First-principles data

Within CHGNet 0.3.0 (machine-learned potential), MgZnO2 (space group P-6m2) (-1% equibiaxial strain in (0001)) is found to have a volume of 11.5 Å3/atom.

alpha-boron was studied in r²SCAN, where its computed E_g equals 1.60 eV. Experimentally, B (phase not stated) has a band gap of 1.55 eV (298 K).